Within r2SCAN ΔSCF, a Zn atom (with a share of the trapped electrons; neighbours O at 2.02, 2.04 and 2.13 Å; nearest metal In at 2.61 Å; 1.7 Å from the defect) at an O vacancy holding one H (charge -1; as H on metal; the missing O was bonded to 3 In and 1 Zn; nearest metals Zn at 1.7 Å, In at 2.0 Å, In at 2.3 Å, In at 2.3 Å and Zn at 3.0 Å) in InGaZnO4 (amorphous) (remark: not checked against measurements; a learned potential made the glass; it may ionize in a larger cell; metals trap two of the electrons, and in HSE06 such forms are almost never as stable as charge +1; without the cell's charged background, about 0.2 eV higher per unit of positive charge) is found to have a Zn 2p core-level shift (CLS) from the mean Zn binding energy in the pristine film of -0.16 eV.